DFT results

Compound & Space group & Case & Method & Magnetic moment of Os at the transition state [Bohr magnetons] \\
\hline
cubic metallic rhodium & No. 225 & vacancy-assisted Os migration, on Rh's site, paired with a vacancy of Rh & optB86b-vdW on r²SCAN geometries & 0 \\